Computed values

Q: What does r2SCAN+rVV10 give for TlBiO2 (I-4)?
A: The ΔE_f is -1.1 eV/atom.